{"compound": "SrZr(PO4)2", "space_group": "P-1", "system": "interstitial H atom", "method": "hybrid DFT (HSE06)", "(−/+) transition level above the valence band [eV]": 4.44, "(−/+) transition level below the conduction band [eV]": 1.66}
{"compound": "CsCl-type HoHg", "system": "(111) surface, top layer half a layer of Hg, then Ho", "method": "DFT (r2SCAN)", "surface formation energy [J m⁻²]": 1.1}
{"compound": "SnTeSe4", "space_group": "P2/m", "method": "r2SCAN+rVV10", "ionisation energy of the monolayer [eV]": 5.71, "electron affinity of the monolayer [eV]": 5.15, "monolayer thickness t (top to bottom atomic plane) [Å]": 3.28, "interlayer distance in the bulk crystal [Å]": 6.28, "shortest interatomic distance between layers [Å]": 3.68}
{"compound": "LiNb6Cl19", "space_group": "Pmma", "system": "S on Cl's site, site 4j at 0.15 0.5 0.93, in the growth that favours it most", "method": "r2SCAN+rVV10 with HSE06 band edges", "defect formation energy E^f for a mid-gap Fermi level [eV]": 0.43}
{"compound": "LaZnSbO", "space_group": "P4/nmm", "method": "r2SCAN with HSE06 band edges", "p-type pinning energy E_pin(p) − E_VBM [eV]": -1.03, "n-type doping limit below the CBM [eV]": 0.00}
{"compound": "Ca4LaO(BO3)3", "space_group": "Cm", "system": "O self-interstitial", "method": "r2SCAN with HSE06 band edges", "number of unpaired electrons per defect of charge +1": 1, "number of unpaired electrons per defect of charge 0": 0.00, "number of unpaired electrons per defect of charge -2": 0.00}
{"compound": "Ba7Sn(BO3)6", "space_group": "R-3", "system": "(11-20) surface, top layer half a layer of Ba2O2, then Ba, from the bulk band edges", "method": "hybrid DFT (HSE06)", "VBM depth below vacuum [eV]": 4.6}
{"compound": "ErCuS2", "space_group": "Pnma", "system": "S vacancy, direct coordinates 0.3 0.25 0.26, Wyckoff symbol 4c", "method": "r2SCAN with HSE06 band edges", "remark": "further charges may be stable", "ZPL energy for hole capture by the +1 charge state [eV]": 1.40, "relaxation energy for hole capture in charge state +1 [eV]": 0.76, "average phonon energy for hole capture in charge state +1 [meV]": 17, "Huang–Rhys factor S (lower bound, hole capture, q = +1)": 44.3, "classical hole capture barrier (q = +1) [eV]": 0.14, "photoluminescence peak energy for radiative recombination of a valence-band hole with the defect in charge state +1 [eV]": 0.65}